DFT results

KCaAsO$_4$·8H$_2$O (Amm2) was studied in r²SCAN+rVV10, where its cell volume per atom equals 9 Å³/atom. Within r2SCAN meta-GGA, the barium lanthanum gallium arsenide BaLa$_2$Ga$_2$As$_4$ (P$\bar{1}$) is found to have a D$_{calc}$ of 5.65 g/cc and a cohesive energy of 4.24 eV per atom. CoO (C2/m) (transition: Curie) was studied in r²SCAN linear response, where its mean-field T$_C$ from linear-response exchange parameters equals 431 K and its width of the magnon spectrum calculated by linear response equals 112 meV. the sodium calcium bismuth oxide NaCaBiO$_4$ (P4$_1$22) was studied in HSE06 hybrid DFT, where its computed band gap equals 3.0 eV.